Computed values

Formula & System & Theory & Remark & log10(k/s⁻¹) from the adsorbed state at 250 °C \\
\hline
amorphous SiO2 with 4.1 OH per nm² & reaction Ru(tmm)(CO)3 → Ru(tmm)(CO)2* + CO (Ru(tmm)(CO)3 = tricarbonyl(trimethylenemethane)ruthenium) at a full inhibitor layer of pivalic acid (bound by tBuCOOH + OH* → C5H9O2* + H2O; 2.8 per nm²), less one molecule per cell,, 1.45 nm² cell, gas at 10 Pa & transition-state theory on HSE06-D3(BJ)//r2SCAN+rVV10 & not checked against measurements; one patch of a glass that a learned potential made; the slab has a lower form; with estimated vibrations & -6.3 \\